Computed values

FrKBr2 (R-3m) by PBEsol (remark: without LO-TO splitting) -> top zone-centre optical mode 112 cm⁻¹
ilmenite-type MnNiO3 (R-3) by r²SCAN (remark: without LO-TO splitting) -> top zone-centre optical mode 665 cm⁻¹
Ba2ZnGe (R3m) by PBEsol (remark: without LO-TO splitting) -> top zone-centre optical mode 214 cm⁻¹
InZnPt (F-43m, no. 216) by PBEsol (remark: without LO-TO splitting) -> top zone-centre optical mode 162 cm⁻¹
SnHf<sub>3</sub> (P6<sub>3</sub>/mmc, no. 194) by SevenNet-l3i5 (machine-learned potential) (remark: without LO-TO splitting) -> top zone-centre optical mode 148 cm⁻¹
ScTa3Zr2 (P-62m) by PET-OMat-S (machine-learned potential) (remark: without LO-TO splitting) -> top zone-centre optical mode 234 cm⁻¹
TiSnTe4 (P2221) by r²SCAN (remark: without LO-TO splitting) -> top zone-centre optical mode 275 cm⁻¹
ordered In<sub>0.4</sub>Al<sub>0.6</sub>N (R-3m, no. 166), [11-20] axis strained uniaxially by +1% by PBEsol (remark: without LO-TO splitting) -> top zone-centre optical mode 712 cm⁻¹